RbKMnF6 (space group F-43m)
functional: r2SCAN+rVV10
largest spin moment on one atom: 2.564 μB

2H-tin disulfide, Zr-on-Sn substitution, substitution level 1/9
functional: rVV10
calculated widest gap near the Fermi level: 0.668 eV
calculated gap between filled and empty levels: 0.668 eV
experimental value: SnS2 (P-3m1): band gap = 2.22 eV (single crystal, n-type, grown by chlorine vapor transport)

PbCGe2Si6 (space group Cm)
functional: LDA
remark: doubtful: it includes the strain energy of another functional's geometry
energy of mixing from CGeSi3 and PbGeSi3 in the Imm2 structure: 67.48 meV/atom

TaSnPt2Se8 (space group Pm), sheet, 1 layer
functional: LDA
calculated band gap: 0.00 eV

Sc5CuSe2S6 (space group R3m)
functional: GGA-PBEsol
volume: 21.1 Å³ per atom

In4AlP2Sb3(010) slab (space group Cm), 6.5 Å thin film
functional: GGA-PBEsol
surface energy: 0.55 J/m²

Co2NiPd2Pt5Cu6 (space group P1)
functional: HSE
remark: doubtful: it includes the strain energy of another functional's geometry
energy of formation: -0.16 eV per atom

La2Ni2In(100) slab (space group P4/mbm), 3.8 Å thin film
functional: r²SCAN
surface energy: 1.01 J/m²

In2CuMnS4 (space group I-42m), Zn-on-In substitution, substitution level 1/8
functional: r2SCAN+rVV10
remark: doubtful: the cells may differ in a second way, such as a distortion that only some of them made, so their differences needn't come from the stated change
substitution energy: -1.50 eV

TiMnRh2 (space group P4/mmm), neutral Mn-on-Rh antisite, 32-atom cell, from the pure elements
functional: r²SCAN
defect formation energy: 1.70 eV

stannite Cu2CdGeTe4, Zn-on-Cu substitution, substitution level 1/8
functional: MACE-MPA-0 (machine-learned potential)
substitution energy: -0.48 eV

ScRhNi4 (space group F-43m), Cu substituting for Ni, 1 in 16
functional: GGA-PBEsol
density of states within about 0.4 eV of the Fermi level: 1.479 states/eV per atom
spin polarisation near the Fermi level: -26.83 %
net spin moment of the cell: 6.776 μB
largest spin moment on one atom: 0.439 μB

ordered GaAs0.8Sb0.2(100) slab (space group I-4m2), 8.1 Å thin film
functional: r²SCAN
ionization potential: 4.91 eV

Cd4Se2STe (space group Cm)
functional: PET-OMAD-S+D3(BJ) (machine-learned potential)
volume: 27.7 Å³ per atom

K3Ag3As2 (space group R-3m), Ge-on-As substitution, substitution level 1/8
functional: PBEsol+D3(BJ)
remark: doubtful: the moment doesn't fit the electron count, so bands are partly filled on this k-mesh
net spin moment of the cell: 0.763 μB
largest spin moment on one atom: 0.079 μB

NpAl4(100) slab (space group Imma), 4.4 Å thin film
functional: GGA-PBEsol
remark: not the ground state
work function: 3.69 eV